crystal & system & theory & remark & thermochemical threshold Eth(0 K) [eV] \\
\hline
gas-phase ion-pair process e⁻ + FSO₃H → SO₂F⁺ + OH⁻ + e⁻ & parent molecule: fluorosulfonic acid & B2GP-PLYP-D3(BJ)//ωB97X-D3(BJ) & not checked against measurements & 12.68 \\
gas-phase dissociative ionization e⁻ + InMe3(C2H4) → InMe2(C2H4) + CH3⁺ + 2 e⁻ & - & r2SCAN-D4//ωB97X-D3(BJ) & not checked against measurements & 12.48 \\
formation of the CO⁺/FeI₂(CO)⁻ ion pair in electron collisions with free FeI₂(CO)₂ molecules & - & PBE0-D3(BJ)//ωB97X-D3(BJ) & not checked against measurements; a ground state's spin is unsure & 11.83 \\
gas-phase dissociative electron attachment e⁻ + MoCpCl(CO) → MoCpCl⁻ + CO & - & PBE0-D3(BJ)//ωB97X-D3(BJ) & not checked against measurements & 0.82 \\